DFT results

GGA-PBEsol gives an As1 Eu1 I1 Sr1(11-20) slab (space group R3m, rhombohedral) (4.5 Å thick film) a largest local spin magnetic moment μ_spin of 6.658 μB.